Calculated properties

thermal ALD of RhAl on Al/Rh-terminated RhAl(110) from Rh(C2H4)2Cp, then AlCl3, then H2 (doses: 10 Pa for 2 s then 100 Pa for 10 s then 100 Pa for 10 s, with 5 s purges) was studied in a mean-field microkinetic model on rev-vdW-DF2 (worse than guessing on published processes) (remark: this model missed its lab check; the model has no sink for the precursor's carbon, so any that stays limits growth; rests on which adsorbates are assumed to crowd each other; the precursor may go on decomposing, so the real window may end far lower; the film may be impure), where its low-temperature edge of the ALD window for temperatures scanned from 50 to 400 °C equals 250 °C. Within r2SCAN, the intrinsic stacking fault on (111) in GaSb (gallium antimonide) (No. 216) (with 10×10²⁰ free electrons per cm³) is found to have an expansion normal to the fault plane of 0.004 angstrom. Within r2SCAN+rVV10, an orthorhombic (Pca2_1) Hf0.5Zr0.5O2(001) ferroelectric capacitor with Rh(110) electrodes at zero bias (8 cation planes thick, ordered alloy, fcc Rh strained to fit the film, abrupt single-domain model, polarization counted from cubic fluorite, polarized from bottom to top, with one O moved from the film's outermost layer into the electrode at the top interface, one per 79 Å², neutral cell) (remark: not checked against measurements) is found to have a distance of the closest zirconium atom from the vacancy site in the optimised geometry of 1.72 angstrom, a distance of the closest rhodium atom from the vacancy site in the optimised geometry of 2.10 angstrom, a distance of the closest oxygen atom from the vacancy site in the optimised geometry of 1.98 angstrom, a distance of the closest hafnium atom from the vacancy site in the optimised geometry of 2.09 angstrom and a distance from the moved O to the nearest Rh (after relaxation) of 1.94 Å. Within r2SCAN+rVV10 on rev-vdW-DF2 geometries, an ordered monolayer of the thiol C12H10S (R-SH → RS* + ½ H2, R = biphenyl-4-yl) on bare Ru(0001) surface (3.17 molecules per nm², 1 per cell) (remark: this kind of calculation missed its lab check; such changes were mostly too negative) is found to have a work-function modification Δϕ due to the coating of -1.48 eV. A Ga atom (neighbours O at 1.86, 1.87 and 1.93 Å; nearest metal Zn at 3.03 Å; 1.75 Å from the defect) with the most spin in its sphere at an O vacancy (charge +1; the missing O was bonded to 2 Ga and 1 Zn; nearest metals Ga at 1.7 Å, Zn at 2.6 Å, Zn at 3.1 Å, Ga at 3.2 Å and Zn at 3.5 Å) in amorphous InGaZnO_x (In/Ga/Zn molar ratio 1/3/6) was studied in r2SCAN (remark: not checked against measurements; a learned potential made the glass; this method's Ga and In couplings were 30 to 70% too small in two measured radicals; the isotropic part lacks core polarization; this form is never the stable one in HSE06), where its ⁶⁹Ga Fermi-contact hyperfine constant equals 3283 MHz, its smallest-magnitude principal component of the ⁶⁹Ga HFC tensor equals 3207 MHz, its ⁶⁹Ga hyperfine principal value (intermediate in magnitude) equals 3207 MHz and its principal ⁶⁹Ga HFCC (largest in magnitude) equals 3434 MHz. gaseous P(SMe)3 was studied in PBE0-D3(BJ), where its permanent electric dipole moment equals 0.74 D, its HOMO level equals -6.47 eV, its calculated E_gap (HOMO-LUMO) equals 5.80 eV, its E_ZPVE equals 312.3 kJ/mol, its absolute entropy at 298 K (standard state) equals 451 J/(mol K) and its harmonic frequency of the mode with the highest IR intensity equals 3061 cm⁻¹. Within ωB97M-V/SMD//B3LYP-D4, Si-Si scission by HF(aq) (Si model cluster: Si(SiH3)2(OH)-SiH3) (6 further explicit waters, etchant at 1 mol/L, associative path) (remark: this method missed its lab check; in ωB97M-V/SMD it lies below a neighboring minimum, so is no barrier from that side) is found to have a Gibbs free energy of TS3 (H transfer) relative to the separated reactants at 25 °C of 81.2 kJ/mol. Within LAK + Boltzmann transport with a constant relaxation time, MnP-type ZrTe (Pnma) (r2SCAN structure, axes b < c < a) (remark: the same calculation in r2SCAN missed its lab check on Hall coefficients for a constant mean free path) is found to have a normal Hall coefficient at 295 K (low field along a, negative for n-type conduction) of -14.3 ×10⁻¹⁰ m³/C, a normal Hall coefficient at 295 K (low field along b, negative for n-type conduction) of 17.3 ×10⁻¹⁰ m³/C, an initial slope dρ_H/dB of the ordinary Hall resistivity at 295 K for B ∥ c (negative if electron-like) of -13.6 ×10⁻¹⁰ m³/C and a low-field ordinary Hall constant at 295 K, averaged over field directions (positive if hole-like) of -3.53 ×10⁻¹⁰ m³/C. Within optB88-vdW on rev-vdW-DF2 geometries, an ordered monolayer of the phosphonic acid C2H7O3P (R-PO(OH)2 → RPO3H* + H*, R = ethyl, H* on a surface anion) on bare monoclinic WO3(001) (remark: this kind of calculation missed its lab check; at one density or more, protons moved, so the layer isn't quite the equation's product) is found to have a surface coverage giving the lowest energy per molecule, out of 1.84 and 3.69 of 3.69 molecules/nm². Within HSE06 on r2SCAN geometries, an O atom (bonded to 3 In; 3.09 Å from the defect) at an O vacancy holding one H (charge +1; as H on metal; the missing O was bonded to 1 In and 2 Ga; nearest metals Ga at 1.7 Å, In at 2.2 Å, Ga at 2.4 Å, Ga at 2.7 Å and Ga at 3.5 Å) in amorphous InGaO_x (In/Ga = 3/1) (remark: such values missed their lab check; a learned potential made the glass) is found to have a C_Q(¹⁷O) of 6.63 MHz. Within PBEsol, Li-Al co-doped wurtzite ZnO with 8.33% Li and 8.33% Al on the cation sites (stress-free, one quasi-random Zn40Li4Al4O48 cell, single domain) (remark: the same calculation in r2SCAN+rVV10 missed its lab check) is found to have a piezoelectric coefficient d33 of 12.3 pm/V, a piezoelectric coefficient d31 of -6.0 pm/V, a piezoelectric coefficient d15 of -12.6 pm/V and a d33,f piezo coefficient of a clamped thin film (c-axis direction) of 6.25 pm/V. WCl6 + Zn(C2H5)2 → W(C2H5)Cl5 + Zn(C2H5)Cl (gas-phase ligand exchange) was studied in transition-state theory with Eckart tunneling on ωB97M-V//ωB97X-D3(BJ) (ωB97X-V for some structures) (remark: not checked against measurements), where its log10 of the ratio of reaction rate to collision rate at 100 °C in the high-pressure limit equals -14.2, its log10 of the ratio of reaction rate to collision rate at 200 °C in the high-pressure limit equals -12.4, its log10 of the ratio of reaction rate to collision rate at 300 °C in the high-pressure limit equals -11.1 and its log10 of the ratio of reaction rate to collision rate at 400 °C in the high-pressure limit equals -10.2.